TaW2Nb (C2/m) by SevenNet-l3i5 (machine-learned potential) (remark: without LO-TO splitting) → highest zone-center phonon frequency 220 cm⁻¹
RbKPtH2 (R3m) by r²SCAN+rVV10 → formation energy -0.34 eV per atom